{"formula": "Rh3ReAs4", "sg": "Pm", "xc": "r2SCAN meta-GGA", "shortest distance from Rh to its first shell of neighbours [Å]": 2.452, "longest distance from Rh to its first shell of neighbours [Å]": 3.070}
{"formula": "Ba2Rh2Zn", "sg": "R-3m", "case": "+1.6% biaxial strain in the (10-10) plane, other dimensions held", "xc": "DFT (PBEsol)", "shortest distance from Rh to its first shell of neighbours [Å]": 2.584}
{"formula": "Fe2IrRh3Pt3", "sg": "Cm", "xc": "DFT (PBEsol)", "remark": "not the ground state", "shortest distance from Rh to its first shell of neighbours [Å]": 2.618, "longest distance from Rh to its first shell of neighbours [Å]": 2.748}